BeCN2 (P2_1/c)
functional: r²SCAN
ρ: 2.70 g/cm3
E_hull (compound itself excluded from the hull): -80 meV atom⁻¹
cohesive energy: 5.84 eV atom⁻¹